PBEsol run on Mn2Ge (10-10) surface (No. 194), d_slab = 10.7 Å finished: mean distance to the nearest neighbour = 2.414 Å, distance between the film's outermost nuclei = 9.792 Å, shortest distance between two atoms = 2.342 Å
MACE-MPA-0 (machine-learned potential) run on ScW (001) surface (No. 129), d_slab = 7.5 Å finished: surface energy = 0.8 J/m2